Ca3PtZn3 (P-1, no. 2) by vdW-DF2 → density of states within about 0.4 eV of the Fermi level 0.625 states/eV per atom
TiRu4Al3 (I4/mmm), Mn substituting for Ru, 1 in 16 by PBEsol → density of states within about 0.4 eV of the Fermi level 0.646 states/eV per atom, spin polarisation near the Fermi level -4.71 %, net spin moment of the cell 3.121 μB, largest spin moment on one atom 2.783 μB
Co8Nb3Ti (P3m1, no. 156), neutral vacancy on the Nb sublattice (next to 12 Co and 4 Nb), simulation box of 36 atoms by PBEsol → density of states within about 0.4 eV of the Fermi level 1.405 states/eV per atom, spin polarisation near the Fermi level -9.14 %, net spin moment of the cell 10.97 μB, largest spin moment on one atom 0.717 μB
Ge2Ni2Zr (I4/mmm, no. 139), Ge-site Al, 1/10 substitution by HSE12s → density of states within about 0.4 eV of the Fermi level 0.408 states/eV per atom
Ag3CuAl2 (P3m1) by r2SCAN → density of states within about 0.4 eV of the Fermi level 0.279 states/eV per atom
A15 SiW3 by r2SCAN+SOC → density of states within about 0.4 eV of the Fermi level 0.421 states/eV per atom
Pt3S2Se2Te2 (P3m1), neutral Te-on-Pt antisite (next to 3 S and 3 Se), 36-atom cell by LDA → density of states within about 0.4 eV of the Fermi level 0.326 states/eV per atom
Ca4PtBiO (I4mm), N substituting for O, 1 in 5 by HSE03 → density of states within about 0.4 eV of the Fermi level 0.281 states/eV per atom
Sr2AgCu3Sb4 (P-4m2), neutral Cu vacancy (4-fold site), 30-atom cell by PBEsol → density of states within about 0.4 eV of the Fermi level 0.350 states/eV per atom
InMg3Rh3 (R-3m, no. 166), Rh-site Co, doped with 16.7% cobalt by PBEsol → density of states within about 0.4 eV of the Fermi level 0.485 states/eV per atom
MnCu14Zn (Amm2), neutral Cu vacancy (site 6 of 7), 48-atom cell by r2SCAN → density of states within about 0.4 eV of the Fermi level 0.337 states/eV per atom, spin polarisation near the Fermi level -14.38 %, net spin moment of the cell 12.74 μB, largest spin moment on one atom 3.977 μB
Nb4Ru (P-1, no. 2), neutral vacancy on the Nb sublattice (next to 12 Nb and 2 Ru), simulation box of 35 atoms by HSE06 → density of states within about 0.4 eV of the Fermi level 0.656 states/eV per atom
CoIr2Ru (I-4m2, no. 119), Ir-site Mn (site 1 of 2), 1/16 substitution by PBEsol (remark: doubtful) → density of states within about 0.4 eV of the Fermi level 1.229 states/eV per atom, spin polarisation near the Fermi level 0.38 %, net spin moment of the cell 1.488 μB, largest spin moment on one atom 1.901 μB
NbS3SeSn (P3m1, no. 156), Sn-site Bi (next to 6 S), 1/6 substitution by HSE06+D3(BJ) → density of states within about 0.4 eV of the Fermi level 0.349 states/eV per atom
A15 AuV3 (Pm-3n, no. 223), Au-site Ta, 1/8 substitution by HSE06 → density of states within about 0.4 eV of the Fermi level 0.738 states/eV per atom
C54 TiSi2 (Fddd), Ni substituting for Ti, 1 in 12 by PBEsol → density of states within about 0.4 eV of the Fermi level 0.378 states/eV per atom
Au5PtSb6Sn6 (R3, no. 146), near configuration by r2SCAN → density of states within about 0.4 eV of the Fermi level 0.460 states/eV per atom
CsCl-type RuTi, Ru-site Pb, doped with 25% lead by HSE06 → density of states within about 0.4 eV of the Fermi level 0.636 states/eV per atom
BiCu7O12 (Im-3, no. 204), neutral H interstitial, simulation box of 40 atoms by PBEsol → density of states within about 0.4 eV of the Fermi level 0.436 states/eV per atom
CGe3Mo5 (P63/mcm, no. 193), C-site Si, 1/4 substitution by HSE06 → density of states within about 0.4 eV of the Fermi level 0.571 states/eV per atom
MgNSc3 (P1, no. 1), N-site As (site 2 of 2), 1/6 substitution by PBEsol → density of states within about 0.4 eV of the Fermi level 0.980 states/eV per atom
VSiSb (P4/nmm), neutral Si-on-Sb antisite, 24-atom cell by r2SCAN → density of states within about 0.4 eV of the Fermi level 0.314 states/eV per atom
S4Se4Sn3W (Cm, no. 8), neutral vacancy on the S sublattice (site 2 of 3), simulation box of 24 atoms by r2SCAN → density of states within about 0.4 eV of the Fermi level 0.361 states/eV per atom
C15 YbFe2 (Fd-3m), neutral H interstitial, 24-atom cell by PBEsol (remark: doubtful) → density of states within about 0.4 eV of the Fermi level 3.498 states/eV per atom
La6IrCoPt2 (R3), Y substituting for La (site 2 of 2), 1 in 24 by SG4 → density of states within about 0.4 eV of the Fermi level 0.762 states/eV per atom
HfNbRh6 (P4/mmm, no. 123), neutral vacancy on the Hf sublattice, simulation box of 32 atoms by HISS → density of states within about 0.4 eV of the Fermi level 0.503 states/eV per atom
NbRh3 (Pm-3m), Pd substituting for Rh, 16.7% Pd by PBEsol → density of states within about 0.4 eV of the Fermi level 0.629 states/eV per atom
NbS8W3 (R-3m, no. 166) by GFN1-xTB (tight binding) → density of states within about 0.4 eV of the Fermi level 0.502 states/eV per atom
AgAu2Pd5 (Pbam, no. 55), neutral vacancy on the Pd sublattice (site 3 of 3), simulation box of 32 atoms by HSEsol → density of states within about 0.4 eV of the Fermi level 0.623 states/eV per atom
B6CrTa2 (P6/mmm, no. 191) by PBEsol → density of states within about 0.4 eV of the Fermi level 0.384 states/eV per atom, spin polarisation near the Fermi level 29.97 %, largest spin moment on one atom 1.771 μB
AgGaSc2 (Fm-3m, no. 225), neutral C interstitial, simulation box of 32 atoms by r2SCAN+SOC → density of states within about 0.4 eV of the Fermi level 0.637 states/eV per atom
Pt4S3Se3Te2 (P1, no. 1), Pt-site vanadium (next to 5 S and 1 Se), 1/8 substitution by rVV10 → density of states within about 0.4 eV of the Fermi level 0.381 states/eV per atom, spin polarisation near the Fermi level 22.22 %, net spin moment of the cell 2.006 μB, largest spin moment on one atom 1.802 μB